formula  theory  remark  migration energy of the substitutional bismuth–copper vacancy complex along [1-10] [eV]  migration activation energy E_m of interstitial(cy) Bi parallel to [11-4] [eV]
Bi transport along the Σ9 (221) symmetric [1-10]-tilt grain boundary in face-centered cubic Cu  DFT (PBEsol)  the same calculation in r2SCAN missed its lab check  1.09  0.77